Calculated properties

GGA-PBEsol run on MoFe2Co2 [P-1, no. 2] finished: net magnetic moment μ = 1.40 μB per atom
TM run on Ni2Fe2CoPd2 [Pm, no. 6] finished: net magnetic moment μ = 1.34 μB per atom